Simulation summary

W2Nb2S5Se3 in P1, triclinic / r2SCAN+rVV10 / lattice constant a: 3.301 Å / lattice constant b: 5.721 Å / lattice constant c: 13.00 Å
Al2Co4NbTi in P-4m2, tetragonal, Zr_Ti defect, 1 out of 4 / r2SCAN / lattice constant a: 3.557 Å / lattice constant c: 8.087 Å / mean distance from the doped site to its 12 nearest neighbours: 2.684 Å / change in volume per atom: 1.577 %
Cu5Si in Cm, Ge substituting for Si, 1 in 6 / r2SCAN / lattice constant a: 9.300 Å / lattice constant b: 2.651 Å / lattice constant c: 5.926 Å / mean distance from the doped site to its 12 nearest neighbours: 2.566 Å / change in volume per atom: 0.800 %
gamma-MoC in P-6m2, B substituting for C, 1 in 18 / r2SCAN / lattice constant a: 2.915 Å / lattice constant c: 2.823 Å / mean distance from the doped site to its 6 nearest neighbours: 2.216 Å / change in volume per atom: 0.533 %
Al2V3C in P4132, cubic, B_C defect, 1 out of 4 / r2SCAN / lattice constant a: 6.664 Å / mean distance from the doped site to its 6 nearest neighbours: 2.141 Å / change in volume per atom: 1.109 %
SnGe5 in Cm, In substituting for Sn, 1 in 6 / r2SCAN / lattice constant a: 7.093 Å / lattice constant b: 12.31 Å / lattice constant c: 6.759 Å / mean distance from the doped site to its 4 nearest neighbours: 2.615 Å / change in volume per atom: -0.256 %
Zn4Pd3Mg2 in C2/m, monoclinic / r2SCAN / lattice constant a: 9.047 Å / lattice constant b: 3.915 Å / lattice constant c: 8.206 Å / density: 7.847 g/cm³ / mean distance to the nearest neighbour: 2.626 Å / β of the conventional cell: 113.6 °
orthorhombic GaLuO3 / HSE06 / lattice constant a: 5.498 Å / lattice constant b: 7.504 Å / lattice constant c: 5.187 Å / density: 9.084 g/cm³ / mean distance to the nearest neighbour: 2.017 Å / shortest distance between two atoms: 1.971 Å; vs experimental value: GaLuO3 (phase not stated): density = 8.8 g/cm³
InTi4N3 in P63/mmc, hexagonal, P_N defect (site 2 of 2), x_P = 4.17% / r2SCAN / lattice constant a: 3.047 Å / mean distance from the doped site to its 6 nearest neighbours: 2.268 Å / change in volume per atom: 1.766 %
SnSr2Se4 in Ama2, orthorhombic, Bi_Se defect (4-fold site), 1 out of 16 / r2SCAN / lattice constant a: 10.44 Å / lattice constant b: 10.91 Å / lattice constant c: 7.728 Å / mean distance from the doped site to its nearest neighbour: 2.904 Å / change in volume per atom: 1.653 %
CaAsSe3 in P1, triclinic, S_As defect (site 1 of 2), 1 out of 6 / PBEsol / lattice constant a: 5.754 Å / lattice constant b: 5.700 Å / lattice constant c: 8.270 Å / mean distance from the doped site to its 3 nearest neighbours: 2.427 Å / change in volume per atom: -0.609 %
HfZrTi2N4 in R-3m, W substituting for Hf, 1 in 4 / r2SCAN / lattice constant a: 3.110 Å / lattice constant c: 30.34 Å / mean distance from the doped site to its 6 nearest neighbours: 2.229 Å / change in volume per atom: -1.019 %
W5Al2 in R-3m, rhombohedral / r2SCAN / lattice constant a: 4.461 Å / lattice constant c: 18.98 Å / density: 14.82 g/cm³ / mean distance to the nearest neighbour: 2.644 Å / mean distance from W to its 8 nearest neighbours: 2.718 Å
Ga5N2PAs2 in R3m, rhombohedral / r2SCAN / lattice constant a: 3.662 Å / lattice constant c: 45.05 Å
AuMn2Zr3 in P4/mmm, tetragonal / r2SCAN / lattice constant a: 3.217 Å / lattice constant c: 10.08 Å
Cu2Ag2O3 in C222, orthorhombic / r2SCAN / lattice constant a: 8.312 Å / lattice constant b: 10.72 Å / lattice constant c: 8.310 Å